DFT results

formula  space group  system  method  volume per atom [Å³/atom]
Ga3S4Sb  #139  biaxial ε_∥ = -1.5%, (001) plane  MACE-MPA-0 (machine-learned potential)  21
AuNiSn8  #21  -  DFT (LDA)  23